Calculated properties

We ran r²SCAN on CePdPb (P-62m) and found that its magnetic moment per atom is 0.4 μ_B/atom.
We ran r²SCAN on AlMgSr (Pnma, no. 62) and found that its reflectance at a wavelength of 450 nm is 58 %, its reflectance at a wavelength of 550 nm is 58 %, its reflectance at a wavelength of 633 nm is 65 % and its reflectance at a wavelength of 650 nm is 65 %.
When C8H16Cl2O4Pu (P-1, no. 2) is calculated with r2SCAN+rVV10, the site-projected magnetic moment of Pu is 1.62 μB.
We ran r2SCAN+rVV10 on orthorhombic BiSbSe3 (Pnma, no. 62) and found that its incompressibility is 30 GPa.